DFT results

compound & case & theory & remark & result \\
\hline
isolated system of one neutral calcium atom and one neutral rubidium atom & lowest state found, referenced to the free atoms & scalar-relativistic MP2 & not checked against measurements & interatomic potential energy U(r) at r = 2.6 Å 2.158 eV; interatomic potential energy U(r) at r = 2.8 Å 1.505 eV; interatomic potential energy U(r) at r = 3 Å 1.012 eV; interatomic potential energy U(r) at r = 3.25 Å 0.574 eV; interatomic potential energy U(r) at r = 3.5 Å 0.299 eV; interatomic potential energy U(r) at r = 3.75 Å 0.142 eV \\
isolated system of one neutral silicon atom and one neutral sulfur atom & lowest state found, referenced to the free atoms & scalar-relativistic Hartree-Fock & not checked against measurements & interatomic potential energy U(r) at r = 0.9 Å 93.10 eV; interatomic potential energy U(r) at r = 1 Å 63.21 eV; interatomic potential energy U(r) at r = 1.1 Å 41.58 eV; interatomic potential energy U(r) at r = 1.2 Å 25.66 eV; interatomic potential energy U(r) at r = 1.3 Å 14.40 eV; interatomic potential energy U(r) at r = 1.4 Å 6.801 eV \\
isolated system of one neutral sulfur atom and one neutral iodine atom & lowest state found, referenced to the free atoms & scalar-relativistic MP2 & not checked against measurements & interatomic potential energy U(r) at r = 1 Å 154.0 eV; interatomic potential energy U(r) at r = 1.1 Å 105.2 eV; interatomic potential energy U(r) at r = 1.2 Å 71.35 eV; interatomic potential energy U(r) at r = 1.3 Å 47.32 eV; interatomic potential energy U(r) at r = 1.4 Å 30.41 eV; interatomic potential energy U(r) at r = 1.5 Å 18.75 eV \\
isolated system of one neutral zinc atom and one neutral lanthanum atom & lowest state found, referenced to the free atoms & scalar-relativistic MP2 & not checked against measurements & interatomic potential energy U(r) at r = 0.4 Å 4697.3 eV; interatomic potential energy U(r) at r = 0.45 Å 3287.1 eV; interatomic potential energy U(r) at r = 0.5 Å 2363.3 eV; interatomic potential energy U(r) at r = 0.6 Å 1317.2 eV; interatomic potential energy U(r) at r = 0.7 Å 775.3 eV; interatomic potential energy U(r) at r = 0.8 Å 461.0 eV \\
isolated system of one neutral sodium atom and one neutral aluminum atom & lowest state found, referenced to the free atoms & scalar-relativistic ωB97M-V & not checked against measurements & interatomic potential energy U(r) at r = 2.4 Å -0.007 eV; interatomic potential energy U(r) at r = 2.6 Å -0.459 eV \\
isolated system of one neutral potassium atom and one neutral iridium atom & lowest state found, referenced to the free atoms & scalar-relativistic PBE0 & not checked against measurements; lacks spin-orbit coupling, which matters here & interatomic potential energy U(r) at r = 1 Å 139.6 eV; interatomic potential energy U(r) at r = 1.1 Å 87.25 eV; interatomic potential energy U(r) at r = 1.2 Å 54.84 eV; interatomic potential energy U(r) at r = 1.3 Å 34.20 eV; interatomic potential energy U(r) at r = 1.4 Å 20.92 eV; interatomic potential energy U(r) at r = 1.5 Å 12.45 eV \\
isolated system of one neutral carbon atom and one neutral tellurium atom & lowest state found, referenced to the free atoms & scalar-relativistic MP2 & not checked against measurements & interatomic potential energy U(r) at r = 1 Å 59.33 eV; interatomic potential energy U(r) at r = 1.1 Å 36.16 eV; interatomic potential energy U(r) at r = 1.2 Å 20.46 eV; interatomic potential energy U(r) at r = 1.3 Å 10.06 eV; interatomic potential energy U(r) at r = 1.4 Å 3.372 eV; interatomic potential energy U(r) at r = 1.5 Å -0.777 eV \\
S + S system (two neutral atoms in free space) & lowest state found, referenced to the free atoms & scalar-relativistic CCSD(T) & not checked against measurements & interatomic potential energy U(r) at r = 1 Å 70.12 eV; interatomic potential energy U(r) at r = 1.1 Å 42.88 eV; interatomic potential energy U(r) at r = 1.2 Å 24.53 eV; interatomic potential energy U(r) at r = 1.3 Å 12.65 eV; interatomic potential energy U(r) at r = 1.4 Å 5.186 eV; interatomic potential energy U(r) at r = 1.5 Å 0.635 eV \\
isolated system of one neutral strontium atom and one neutral silver atom & lowest state found, referenced to the free atoms & scalar-relativistic LDA & not checked against measurements & interatomic potential energy U(r) at r = 0.7 Å 885.4 eV; interatomic potential energy U(r) at r = 0.8 Å 535.3 eV; interatomic potential energy U(r) at r = 0.9 Å 322.7 eV; interatomic potential energy U(r) at r = 1 Å 198.5 eV; interatomic potential energy U(r) at r = 1.1 Å 125.2 eV; interatomic potential energy U(r) at r = 1.2 Å 80.47 eV \\
an isolated pair of neutral Ga and Rb atoms & lowest electronic state found, relative to the separate atoms & scalar-relativistic r2SCAN & not checked against measurements & interatomic potential energy U(r) at r = 0.6 Å 1043.7 eV; interatomic potential energy U(r) at r = 0.7 Å 578.3 eV; interatomic potential energy U(r) at r = 0.8 Å 336.5 eV; interatomic potential energy U(r) at r = 0.9 Å 207.9 eV; interatomic potential energy U(r) at r = 1 Å 134.5 eV; interatomic potential energy U(r) at r = 1.1 Å 89.60 eV \\
isolated system of one neutral zirconium atom and one neutral xenon atom & lowest state found, referenced to the free atoms & scalar-relativistic PBE0 & not checked against measurements & interatomic potential energy U(r) at r = 0.8 Å 633.2 eV; interatomic potential energy U(r) at r = 0.9 Å 408.1 eV; interatomic potential energy U(r) at r = 1 Å 274.5 eV; interatomic potential energy U(r) at r = 1.1 Å 188.7 eV; interatomic potential energy U(r) at r = 1.2 Å 131.0 eV; interatomic potential energy U(r) at r = 1.3 Å 92.39 eV \\
isolated system of one neutral phosphorus atom and one neutral arsenic atom & lowest state found, referenced to the free atoms & scalar-relativistic r2SCAN & not checked against measurements & interatomic potential energy U(r) at r = 0.5 Å 992.8 eV; interatomic potential energy U(r) at r = 0.6 Å 557.6 eV; interatomic potential energy U(r) at r = 0.7 Å 318.9 eV; interatomic potential energy U(r) at r = 0.8 Å 193.4 eV; interatomic potential energy U(r) at r = 0.9 Å 123.3 eV; interatomic potential energy U(r) at r = 1 Å 80.73 eV \\
isolated system of one neutral selenium atom and one neutral silver atom & lowest state found, referenced to the free atoms & scalar-relativistic Hartree-Fock & not checked against measurements & interatomic potential energy U(r) at r = 0.3 Å 9760.7 eV; interatomic potential energy U(r) at r = 0.35 Å 6557.6 eV; interatomic potential energy U(r) at r = 0.4 Å 4634.6 eV; interatomic potential energy U(r) at r = 0.45 Å 3294.7 eV; interatomic potential energy U(r) at r = 0.5 Å 2345.6 eV; interatomic potential energy U(r) at r = 0.6 Å 1286.2 eV \\
isolated system of one neutral boron atom and one neutral neon atom & lowest state found, referenced to the free atoms & scalar-relativistic ωB97M-V & not checked against measurements & interatomic potential energy U(r) at r = 2 Å 0.432 eV; interatomic potential energy U(r) at r = 2.2 Å 0.218 eV; interatomic potential energy U(r) at r = 2.4 Å 0.101 eV; interatomic potential energy U(r) at r = 2.6 Å 0.041 eV \\
isolated system of one neutral carbon atom and one neutral cobalt atom & lowest state found, referenced to the free atoms & scalar-relativistic LDA & not checked against measurements & interatomic potential energy U(r) at r = 0.8 Å 44.51 eV; interatomic potential energy U(r) at r = 0.9 Å 21.56 eV; interatomic potential energy U(r) at r = 1 Å 8.857 eV; interatomic potential energy U(r) at r = 1.1 Å 1.515 eV; interatomic potential energy U(r) at r = 1.2 Å -2.744 eV; interatomic potential energy U(r) at r = 1.3 Å -5.073 eV \\
isolated system of one neutral carbon atom and one neutral palladium atom & lowest state found, referenced to the free atoms & scalar-relativistic LDA & not checked against measurements & interatomic potential energy U(r) at r = 0.45 Å 766.2 eV; interatomic potential energy U(r) at r = 0.5 Å 570.9 eV; interatomic potential energy U(r) at r = 0.6 Å 322.5 eV; interatomic potential energy U(r) at r = 0.7 Å 176.9 eV; interatomic potential energy U(r) at r = 0.8 Å 96.29 eV; interatomic potential energy U(r) at r = 0.9 Å 52.03 eV \\
an isolated pair of neutral B and Ar atoms & lowest electronic state found, relative to the separate atoms & scalar-relativistic r2SCAN & not checked against measurements & interatomic potential energy U(r) at r = 0.07 Å 11571.9 eV; interatomic potential energy U(r) at r = 0.1 Å 6863.1 eV; interatomic potential energy U(r) at r = 0.125 Å 4837.5 eV; interatomic potential energy U(r) at r = 0.15 Å 3593.2 eV; interatomic potential energy U(r) at r = 0.2 Å 2189.3 eV; interatomic potential energy U(r) at r = 0.25 Å 1428.1 eV \\
isolated system of one neutral tungsten atom and one neutral bismuth atom & lowest state found, referenced to the free atoms & scalar-relativistic CCSD(T) & not checked against measurements; lacks spin-orbit coupling, which matters here; less sure, as one determinant describes the pair poorly & interatomic potential energy U(r) at r = 1.5 Å 45.10 eV \\
isolated system of one neutral aluminum atom and one neutral strontium atom & lowest state found, referenced to the free atoms & scalar-relativistic MP2 & not checked against measurements & interatomic potential energy U(r) at r = 2 Å 4.344 eV; interatomic potential energy U(r) at r = 2.2 Å 2.322 eV; interatomic potential energy U(r) at r = 2.4 Å 1.116 eV; interatomic potential energy U(r) at r = 2.6 Å 0.457 eV; interatomic potential energy U(r) at r = 2.8 Å 0.183 eV \\
isolated system of one neutral silicon atom and one neutral nickel atom & lowest state found, referenced to the free atoms & scalar-relativistic ωB97M-V & not checked against measurements & interatomic potential energy U(r) at r = 0.5 Å 768.1 eV; interatomic potential energy U(r) at r = 0.6 Å 443.0 eV; interatomic potential energy U(r) at r = 0.7 Å 262.3 eV; interatomic potential energy U(r) at r = 0.8 Å 150.8 eV; interatomic potential energy U(r) at r = 0.9 Å 87.15 eV; interatomic potential energy U(r) at r = 1 Å 51.59 eV \\
isolated system of one neutral aluminum atom and one neutral bismuth atom & lowest state found, referenced to the free atoms & scalar-relativistic r2SCAN & not checked against measurements & interatomic potential energy U(r) at r = 0.25 Å 10113.8 eV; interatomic potential energy U(r) at r = 0.3 Å 6512.4 eV; interatomic potential energy U(r) at r = 0.35 Å 4409.9 eV; interatomic potential energy U(r) at r = 0.4 Å 3090.7 eV; interatomic potential energy U(r) at r = 0.45 Å 2212.8 eV; interatomic potential energy U(r) at r = 0.5 Å 1615.6 eV \\
an isolated pair of neutral Sc and Ga atoms & lowest electronic state found, relative to the separate atoms & scalar-relativistic PBE0 & not checked against measurements & interatomic potential energy U(r) at r = 1.8 Å 3.442 eV; interatomic potential energy U(r) at r = 2 Å 0.923 eV; interatomic potential energy U(r) at r = 2.2 Å -0.367 eV; interatomic potential energy U(r) at r = 2.4 Å -0.980 eV \\
isolated system of one neutral oxygen atom and one neutral cadmium atom & lowest state found, referenced to the free atoms & scalar-relativistic PBE0 & not checked against measurements & interatomic potential energy U(r) at r = 1.8 Å -0.561 eV; interatomic potential energy U(r) at r = 2 Å -1.020 eV \\
isolated system of one neutral calcium atom and one neutral lead atom & lowest state found, referenced to the free atoms & scalar-relativistic ωB97M-V & not checked against measurements & interatomic potential energy U(r) at r = 0.3 Å 9348.3 eV; interatomic potential energy U(r) at r = 0.35 Å 6293.7 eV; interatomic potential energy U(r) at r = 0.4 Å 4345.9 eV; interatomic potential energy U(r) at r = 0.45 Å 3082.7 eV; interatomic potential energy U(r) at r = 0.5 Å 2252.9 eV; interatomic potential energy U(r) at r = 0.6 Å 1283.3 eV \\